Computed values

## an O vacancy with added H near the interface of amorphous HfO2 on amorphous In2O3, 0.6 Å into the amorphous In2O3 from interface 1
DFT-HSE06 results
remark: one site in one model; the passivant doesn't stay bonded at the defect; not checked against measurements
hydrogen binding energy (positive when bound, relative to the free atom) for a charge-conserving reaction at q = +1: 4.17 eV

## oxygen vacancy with incorporated hydrogen near the interface between amorphous Al<sub>2</sub>O<sub>3</sub> and the amorphous In<sub>3</sub>GaZn<sub>2</sub>O<sub>8</sub> beneath it, 0.4 Å into the amorphous In3GaZn2O8 from interface 1
DFT-HSE06 results
remark: one site in one model; not checked against measurements
hydrogen binding energy (positive when bound, relative to the free atom) for a charge-conserving reaction at q = +1: 3.49 eV

## C dangling bond with three Si neighbors and an added H atom near the 4H-SiC(11-20)/SiO<sub>2</sub> interface, 0.9 Å into the 4H-SiC from interface 1
DFT-r2SCAN results
remark: one site in one model; a lower structure may be missing; the same calculation in HSE06 missed its lab check
hydrogen binding energy (positive when bound, relative to the free atom) for a charge-conserving reaction at q = 0: 4.41 eV
H binding energy E<sub>b</sub> (vs. free atom, positive = bound, E<sub>F</sub> at the 4H-SiC VBM): 4.41 eV
binding energy relative to an isolated H atom with the Fermi level at midgap of 4H-SiC (positive = bound): 4.41 eV
E<sub>b</sub> vs. free H atom (E<sub>F</sub> = E<sub>c</sub> of 4H-SiC, > 0 if bound): 3.30 eV

## hafnium substituting for gallium together with added hydrogen near the amorphous Al<sub>2</sub>O<sub>3</sub>/amorphous InGa<sub>3</sub>Zn<sub>2</sub>O<sub>8</sub> interface, 2.2 Å into the amorphous InGa3Zn2O8 from interface 1
DFT-HSE06 results
remark: one site in one model; not checked against measurements
E<sub>b</sub>(H) at E<sub>F</sub> = E<sub>V</sub> of a-InGa<sub>3</sub>Zn<sub>2</sub>O<sub>8</sub> (vs. free H atom, E<sub>b</sub> > 0 means bound): 5.46 eV
H binding energy with E<sub>F</sub> at midgap of a-InGa<sub>3</sub>Zn<sub>2</sub>O<sub>8</sub> (free-atom reference, positive = bound): 4.03 eV
hydrogen binding energy (positive when bound, relative to the free atom) for E<sub>F</sub> at the bottom of the conduction band of amorphous InGa<sub>3</sub>Zn<sub>2</sub>O<sub>8</sub>: 2.60 eV

## Si dangling bond (backed by three O) with added H near the interface of nitrided SiO2 on Si(001), 5.9 Å into the amorphous SiO2 from interface 1
DFT-r2SCAN results
remark: one site in one model; a lower structure may be missing; the same calculation in HSE06 missed its lab check
hydrogen binding energy (positive when bound, relative to the free atom) for a charge-conserving reaction at q = 0: 4.11 eV
E<sub>b</sub> vs. free H atom (E<sub>F</sub> = E<sub>V</sub> of Si, positive if bound): 4.11 eV
binding energy relative to an isolated H atom with the Fermi level at Si midgap (positive = bound): 4.11 eV
hydrogen binding energy referenced to the free atom for a Fermi level at the silicon conduction band edge (positive when bound): 4.11 eV

## Cu on Ga's site with added H near the interface of amorphous Al2O3 on amorphous InGaZnO4, 1.9 Å into the amorphous InGaZnO4 from interface 1
HISS results
remark: one site in one model; an unsure charge correction; not checked against measurements
hydrogen binding energy (positive when bound, relative to the free atom) for a charge-conserving reaction at q = -1: 3.27 eV
hydrogen binding energy (positive when bound, relative to the free atom) for E<sub>F</sub> at the bottom of the conduction band of amorphous InGaZnO<sub>4</sub>: 3.27 eV

## hafnium substituting for gallium together with added hydrogen near the amorphous HfO<sub>2</sub>/amorphous InGaZnO<sub>4</sub> interface, 2.9 Å into the amorphous InGaZnO4 from interface 1
HISS results
remark: one site in one model; not checked against measurements
E<sub>b</sub>(H) at E<sub>F</sub> = E<sub>V</sub> of a-InGaZnO<sub>4</sub> (vs. free H atom, E<sub>b</sub> > 0 means bound): 6.00 eV
H binding energy with E<sub>F</sub> at midgap of a-InGaZnO<sub>4</sub> (free-atom reference, positive = bound): 4.23 eV
hydrogen binding energy (positive when bound, relative to the free atom) for E<sub>F</sub> at the bottom of the conduction band of amorphous InGaZnO<sub>4</sub>: 2.45 eV

## a Zn vacancy with added H near the interface of amorphous Al2O3 on amorphous InGaZn4O7, 2.4 Å into the amorphous InGaZn4O7 from interface 1
DFT-r2SCAN results
remark: one site in one model; includes a wider rearrangement of the stack; not checked against measurements
hydrogen binding energy (positive when bound, relative to the free atom) for a charge-conserving reaction at q = 0: 5.58 eV
E<sub>b</sub>(H) at E<sub>F</sub> = E<sub>V</sub> of a-InGaZn<sub>4</sub>O<sub>7</sub> (vs. free H atom, E<sub>b</sub> > 0 means bound): 5.07 eV
H binding energy with E<sub>F</sub> at midgap of a-InGaZn<sub>4</sub>O<sub>7</sub> (free-atom reference, positive = bound): 4.31 eV
hydrogen binding energy (positive when bound, relative to the free atom) for E<sub>F</sub> at the bottom of the conduction band of amorphous InGaZn<sub>4</sub>O<sub>7</sub>: 3.65 eV

## germanium substituting for gallium together with added hydrogen near the amorphous SiO<sub>2</sub>/amorphous InGaZnO<sub>4</sub> interface, 2.5 Å into the amorphous InGaZnO4 from interface 1
HISS results
remark: one site in one model; not checked against measurements
E<sub>b</sub>(H) at E<sub>F</sub> = E<sub>V</sub> of a-InGaZnO<sub>4</sub> (vs. free H atom, E<sub>b</sub> > 0 means bound): 5.69 eV
H binding energy with E<sub>F</sub> at midgap of a-InGaZnO<sub>4</sub> (free-atom reference, positive = bound): 3.91 eV
hydrogen binding energy (positive when bound, relative to the free atom) for E<sub>F</sub> at the bottom of the conduction band of amorphous InGaZnO<sub>4</sub>: 2.14 eV

## near-interfacial W-on-In defect (H added) in Al<sub>2</sub>O<sub>3</sub> (amorphous) on In<sub>2</sub>O<sub>3</sub>(001) (bixbyite), 6.6 Å into the bixbyite In2O3 from interface 1
DFT-HSE06 results
remark: one site in one model; the passivant doesn't stay bonded at the defect; not checked against measurements
hydrogen binding energy (positive when bound, relative to the free atom) for a charge-conserving reaction at q = +3: 2.30 eV
hydrogen binding energy (positive when bound, relative to the free atom) for a charge-conserving reaction at q = +2: 1.58 eV
H binding energy relative to the gas-phase atom (positive when bound, electron chemical potential at the CBM of bixbyite In<sub>2</sub>O<sub>3</sub>): 2.27 eV

## oxygen vacancy with incorporated hydrogen near the interface between amorphous HfO<sub>2</sub> and the amorphous In<sub>3</sub>GaZn<sub>2</sub>O<sub>8</sub> beneath it, 0.8 Å into the amorphous HfO2 from interface 1
HISS results
remark: one site in one model; the defect moves or rebonds away from this site; a lower structure may be missing; the passivant doesn't stay bonded at the defect; not checked against measurements
E<sub>b</sub>(H) at E<sub>F</sub> = E<sub>V</sub> of a-In<sub>3</sub>GaZn<sub>2</sub>O<sub>8</sub> (vs. free H atom, E<sub>b</sub> > 0 means bound): 5.01 eV
H binding energy with E<sub>F</sub> at midgap of a-In<sub>3</sub>GaZn<sub>2</sub>O<sub>8</sub> (free-atom reference, positive = bound): 3.41 eV
hydrogen binding energy (positive when bound, relative to the free atom) for E<sub>F</sub> at the bottom of the conduction band of amorphous In<sub>3</sub>GaZn<sub>2</sub>O<sub>8</sub>: 1.82 eV